Simulation summary

According to CHGNet 0.3.0 (machine-learned potential), Sn<sub>5</sub>S<sub>2</sub>Se<sub>3</sub> in R-3m, #166 (ε_[100] = -1%, uniaxial) has an energy difference ΔE with respect to the unstrained lattice of 0.047 meV/atom and a uniaxial stress (tension positive) of -0.049 GPa. According to DFT (PBEsol), Nb<sub>2</sub>ScYO<sub>8</sub> in P2, #3 (+1.5% (001) biaxial strain, out-of-plane dimension fixed) (remark: doubtful) has an energy difference ΔE with respect to the unstrained lattice of 2.921 meV/atom. At the DFT (PBEsol) level, HfSnSiO<sub>6</sub> in P2, #3 (+2% [010] uniaxial strain, lateral dimensions fixed) shows an energy difference ΔE with respect to the unstrained lattice of 2.532 meV/atom and a uniaxial stress (tension positive) of 2.036 GPa. According to DFT (PBEsol), V<sub>3</sub>Al<sub>3</sub>N<sub>8</sub> in Pm, #6 (+0.5% (100) biaxial strain) has an energy difference ΔE with respect to the unstrained lattice of 0.482 meV/atom and a half-trace of the in-plane stress tensor (compression negative) of 1.353 GPa. At the MACE-MPA-0 (machine-learned potential) level, In2GaAlSb4 in P-4m2 (+1.2% biaxial strain in the (001) plane) shows an energy difference ΔE with respect to the unstrained lattice of 1.566 meV/atom and a half-trace of the in-plane stress tensor (compression negative) of 0.631 GPa. At the revPBE+D3(BJ) level, Na2CO3 in C2/m (+2.4% biaxial strain in the (100) plane) shows an energy difference ΔE with respect to the unstrained lattice of 4.247 meV/atom and a half-trace of the in-plane stress tensor (compression negative) of 2.392 GPa. According to MACE-MPA-0 (machine-learned potential), a 2D sheet of tungsten disulfide (biaxially strained in plane by +0.75%) has an energy difference ΔE with respect to the unstrained lattice of 1.695 meV/atom and a mean in-plane stress (σ<sub>xx</sub> + σ<sub>yy</sub>)/2 (negative in compression) of 1.212 N/m. At the PET-OMat-S (machine-learned potential) level, MnCdS<sub>2</sub> in Cm, #8 (-2.4% [010] uniaxial strain, lateral dimensions fixed) shows an energy difference ΔE with respect to the unstrained lattice of 3.438 meV/atom and a uniaxial stress (tension positive) of -1.936 GPa. According to DFT-LDA, Mo<sub>2</sub>S<sub>2</sub>SeTe in P3m1, #156 (-1.5% (0001) biaxial strain) has an energy difference ΔE with respect to the unstrained lattice of 6.985 meV/atom and a half-trace of the in-plane stress tensor (compression negative) of -4.019 GPa. According to SevenNet-0+D3(BJ) (machine-learned potential), In2Ga6Se5S3 in P3m1 (-1.6% uniaxial strain along [11-20]) has an energy difference ΔE with respect to the unstrained lattice of 1.310 meV/atom and a uniaxial stress (tension positive) of -1.052 GPa. According to PET-OMat-S (machine-learned potential), a 2D sheet of CdBrI (biaxially strained in plane by +0.8%) has an energy difference ΔE with respect to the unstrained lattice of 0.657 meV/atom and a mean in-plane stress (σ<sub>xx</sub> + σ<sub>yy</sub>)/2 (negative in compression) of 0.253 N/m. At the CHGNet 0.3.0 (machine-learned potential) level, SiGe in Cm, #8 (+2.4% [010] uniaxial strain, lateral dimensions fixed) shows an energy difference ΔE with respect to the unstrained lattice of 2.528 meV/atom and a uniaxial stress (tension positive) of 1.479 GPa. According to PET-OMAD-S+D3(BJ) (machine-learned potential), bismuth telluride in R-3m, #166 (-2.25% (0001) biaxial strain, out-of-plane dimension fixed) has an energy difference ΔE with respect to the unstrained lattice of 9.526 meV/atom and a half-trace of the in-plane stress tensor (compression negative) of -2.302 GPa. According to SevenNet-l3i5 (machine-learned potential), Cd<sub>2</sub>SSe in R3m, #160 (+5.4% [11-20]/[0001] shear strain) has an energy difference ΔE with respect to the unstrained lattice of 3.363 meV/atom and a σ<sub>shear</sub> of 0.703 GPa. At the DFT (PBEsol) level, ScGaO3 in P63/mmc (+2% uniaxial strain along [0001]) shows an energy difference ΔE with respect to the unstrained lattice of 2.440 meV/atom and a uniaxial stress (tension positive) of 3.812 GPa. At the DFT (PBE) level, β-quartz silica (+4.5% [11-20]/[1-100] shear strain) shows an energy difference ΔE with respect to the unstrained lattice of 4.924 meV/atom and a σ<sub>shear</sub> of 2.496 GPa. According to Stillinger-Weber (force field), Zn<sub>4</sub>CdSe<sub>5</sub> in I-4m2, #119 (+0.75% [110]/[001] shear strain) has an energy difference ΔE with respect to the unstrained lattice of 0.128 meV/atom and a σ<sub>shear</sub> of 0.225 GPa. At the SevenNet-0 (machine-learned potential) level, hexagonal molybdenum phosphide (+1% (0001) biaxial strain) shows an energy difference ΔE with respect to the unstrained lattice of 1.877 meV/atom and a half-trace of the in-plane stress tensor (compression negative) of 2.086 GPa. At the PET-OMat-S (machine-learned potential) level, Ruddlesden–Popper Ti<sub>3</sub>Sr<sub>4</sub>O<sub>10</sub> (ε_[100] = -1.6%, uniaxial) shows an energy difference ΔE with respect to the unstrained lattice of 2.594 meV/atom and a uniaxial stress (tension positive) of -4.049 GPa. According to DFT (PBEsol), Fe6PtCo in P4/mmm (+3% biaxial strain in the (110) plane) (remark: doubtful) has an energy difference ΔE with respect to the unstrained lattice of 16.22 meV/atom. According to DFT (PBEsol), GaInY<sub>2</sub>O<sub>6</sub> in P-6m2, #187 (+3% (0001) biaxial strain, out-of-plane dimension fixed) (remark: doubtful) has an energy difference ΔE with respect to the unstrained lattice of 24.09 meV/atom. At the DFT (PBEsol) level, Zn<sub>3</sub>MgO<sub>4</sub> in R3m, #160 (ε_[1-100] = -3%, uniaxial) shows an energy difference ΔE with respect to the unstrained lattice of 3.767 meV/atom and a uniaxial stress (tension positive) of -3.089 GPa. At the PET-OMat-S (machine-learned potential) level, CdMgGe<sub>2</sub>P<sub>4</sub> in I-4, #82 (-1.2% (001) biaxial strain) shows an energy difference ΔE with respect to the unstrained lattice of 1.904 meV/atom and a half-trace of the in-plane stress tensor (compression negative) of -1.128 GPa. According to SevenNet-l3i5 (machine-learned potential), MgZn2O3 in Imm2 (+1% biaxial strain in the (001) plane) has an energy difference ΔE with respect to the unstrained lattice of 0.716 meV/atom and a half-trace of the in-plane stress tensor (compression negative) of 0.919 GPa.